DFT results

At the PBE level, the cobalt (110) surface [Fm-3m] (thickness t = 11.2 Å) shows a density of states within about 0.2 eV of the Fermi level of 1.212 states/eV per atom, a spin polarisation near the Fermi level of -73.95 % and a largest spin moment on one atom of 1.834 μB.